Simulation summary

HSE06 run on ZrPtAg (I4mm) finished: formation energy from the elements = -0.7 eV atom⁻¹